Computed values

At the mTASK level, the (110) face of half-Heusler GePdZr (F-43m, cubic) (film thickness 10.8 Å) shows an electron affinity of 3.0 eV.

At the TPSS level, HfSn3O8 (P2) (remark: doubtful: it includes the strain energy of another functional's geometry) shows an excess enthalpy over a mechanical mixture of Pbcn SnO2 and Pbcn HfO2 of 8.948 meV per atom.

According to r2SCAN, ClKORb2 (Cmcm, orthorhombic) has a unit cell dimension a of 4.154 angstrom, a b-axis length of 14.21 angstrom and a c of 9.836 angstrom.

At the r2SCAN level, a (100)-cut slab of Bi2CaF8 (≈8-Å-thick layer with the outermost F substituted by H, indices in the ordered crystal's lattice basis) shows an electron affinity of 2.6 eV.

According to PET-MAD-S 1.6+D3(BJ) (machine-learned potential), GeSSnTe3 (P1, triclinic) has a bulk modulus of 19 GPa.

At the r2SCAN+D4 level, a sheet of In3GaSe3S (Pm) (1 layer) (remark: doubtful) shows an electron affinity of 4.1 eV.

According to r2SCAN, the (11-20) face of CSi7Sn2 (R3m, rhombohedral) (film thickness 3.8 Å) has an electron affinity of 4.7 eV.

According to rMS-RPBEl, the (11-20) face of scandium monoselenide (P-6m2, hexagonal) (film thickness 5.4 Å) has a work function of 2.9 eV.